Computed values

[DD-RSH-CAM] ordered ZnSe₀.₂₅S₀.₇₅ [P4̄3m, No. 215], vanadium atom occupying a Zn lattice site, atomically ordered alloy (remark: this method missed its lab check on levels): E_ZPL (electron capture, initial charge +1) = 1.88 eV, reorganisation energy λ for electron capture by a centre of charge +1 = 0.51 eV, mean phonon energy ħω for electron capture at q = +1 = 36 meV, lower limit of the Huang-Rhys parameter for electron capture at q = +1 = 14.1, classical barrier height Eb for radiationless electron capture at defect charge +1 = 0.93 eV, PL peak position for radiative electron capture by the +1 charge state = 1.37 eV
[HSE06 hybrid DFT] Si₂CN₄ [Aea2, No. 41], Sn_C: E_ZPL (electron capture, initial charge 0) = 3.03 eV, reorganisation energy λ for electron capture by a centre of charge 0 = 1.52 eV, mean phonon energy ħω for electron capture at q = 0 = 61 meV, lower limit of the Huang-Rhys parameter for electron capture at q = 0 = 25.0, classical barrier height Eb for radiationless electron capture at defect charge 0 = 0.37 eV, PL peak position for radiative electron capture by the 0 charge state = 1.51 eV
[DD-RSH-CAM] α-MoTe₂, Rh_Mo: ZPL energy for hole capture by the -1 charge state = 0.64 eV
[r²SCAN with HSE06 band edges + a polaron self-interaction correction] cubic Sc2O3 [Ia-3], Ca on Sc's site, on the 8a site with 6 O neighbours at a mean 2.12 Å (remark: a charge may not be stable; this method missed its lab check on levels): E_ZPL (electron capture, initial charge 0) = 4.81 eV, reorganisation energy λ for electron capture by a centre of charge 0 = 1.06 eV, mean phonon energy ħω for electron capture at q = 0 = 59 meV, lower limit of the Huang-Rhys parameter for electron capture at q = 0 = 18.0, classical barrier height Eb for radiationless electron capture at defect charge 0 = 3.33 eV, emission linewidth at room temperature for electron capture by the 0 charge state = 0.65 eV
[HSE06 hybrid DFT] ordered Sc₀.₁₂₅Al₀.₈₇₅N [Cm, No. 8], Ba_Al, atomically ordered alloy, substitution at the 2a Wyckoff site, 4 neighbouring N atoms, average site–N distance 1.91 Å (remark: a lower state may be missing; not checked against measurements): E_ZPL (electron capture, initial charge 0) = 3.92 eV, reorganisation energy λ for electron capture by a centre of charge 0 = 0.83 eV, mean phonon energy ħω for electron capture at q = 0 = 67 meV, lower limit of the Huang-Rhys parameter for electron capture at q = 0 = 12.4, classical barrier height Eb for radiationless electron capture at defect charge 0 = 2.86 eV, PL peak position for radiative electron capture by the 0 charge state = 3.09 eV
[DD-RSH-CAM] wurtzite BeO [P63mc], Sc on Be's site (remark: this method missed its lab check on levels): ZPL energy for hole capture by the 0 charge state = 8.25 eV, relaxation energy E_rel (hole capture, initial charge 0) = 1.19 eV, ⟨ħω⟩ (h⁺ capture, initial q = 0) = 106 meV, Huang–Rhys factor (lower bound) for hole capture in the 0 charge state = 11.2, classical activation barrier to radiationless hole capture at a centre of charge 0 = 10.41 eV, Eem (radiative h⁺ capture, initial charge 0) = 7.05 eV
[r²SCAN with HSE06 band edges + a polaron self-interaction correction] ordered In₀.₂₅Al₀.₇₅P [P4̄3m, No. 215], Sr_In, atomically ordered alloy (remark: this method missed its lab check on levels): E_ZPL (electron capture, initial charge 0) = 1.61 eV, reorganisation energy λ for electron capture by a centre of charge 0 = 0.25 eV, mean phonon energy ħω for electron capture at q = 0 = 33 meV, lower limit of the Huang-Rhys parameter for electron capture at q = 0 = 7.5, classical barrier height Eb for radiationless electron capture at defect charge 0 = 1.83 eV, emission linewidth at room temperature for electron capture by the 0 charge state = 0.29 eV
[DD-RSH-CAM] orthorhombic Ta₂Bi₂SrO₉ [Cmc2₁, No. 36], Agᵢ (remark: a lower state may be missing; a charge may not be stable; this method missed its lab check on levels): E_ZPL (electron capture, initial charge +2) = 3.11 eV, reorganisation energy λ for electron capture by a centre of charge +2 = 1.49 eV, mean phonon energy ħω for electron capture at q = +2 = 56 meV, classical barrier height Eb for radiationless electron capture at defect charge +2 = 0.44 eV, PL peak position for radiative electron capture by the +2 charge state = 1.62 eV, emission linewidth at room temperature for electron capture by the +2 charge state = 0.77 eV
[DD-RSH-CAM] 2H-MoSe₂, Coᵢ (remark: a lower state may be missing; this method missed its lab check on levels): E_ZPL (electron capture, initial charge +2) = 0.73 eV, reorganisation energy λ for electron capture by a centre of charge +2 = 0.06 eV, PL peak position for radiative electron capture by the +2 charge state = 0.67 eV, emission linewidth at room temperature for electron capture by the +2 charge state = 0.13 eV
[DD-RSH-CAM] ordered Mg₀.₂₅Zn₀.₇₅Se [P4̄3m, No. 215], Ru_Mg, atomically ordered alloy: ZPL energy for hole capture by the -1 charge state = 2.48 eV, relaxation energy E_rel (hole capture, initial charge -1) = 0.21 eV, ⟨ħω⟩ (h⁺ capture, initial q = -1) = 26 meV, Huang–Rhys factor (lower bound) for hole capture in the -1 charge state = 7.9, classical activation barrier to radiationless hole capture at a centre of charge -1 = 6.30 eV, Eem (radiative h⁺ capture, initial charge -1) = 2.27 eV
[r²SCAN+rVV10 with HSE06 band edges] ordered Ga₀.₅Al₀.₅Sb [P4̄m2, No. 115], Ba_Al, atomically ordered alloy (remark: this method missed its lab check on levels): E_ZPL (electron capture, initial charge 0) = 0.57 eV, reorganisation energy λ for electron capture by a centre of charge 0 = 0.29 eV
[HSE06 hybrid DFT] zinc-blende GaP, Pd_Ga: ZPL energy for hole capture by the -2 charge state = 1.48 eV, relaxation energy E_rel (hole capture, initial charge -2) = 0.21 eV, ⟨ħω⟩ (h⁺ capture, initial q = -2) = 29 meV, Huang–Rhys factor (lower bound) for hole capture in the -2 charge state = 7.5, classical activation barrier to radiationless hole capture at a centre of charge -2 = 1.86 eV, Eem (radiative h⁺ capture, initial charge -2) = 1.26 eV